DFT results

Calculations on the gas-phase dissociative electron attachment e⁻ + SiEt(OMe) → Si(OMe)⁻ + C2H5 with B2GP-PLYP-D3(BJ)//ωB97X-D3(BJ) (remark: not checked against measurements) yield a thermodynamic threshold (T = 0 K) of 2.48 eV.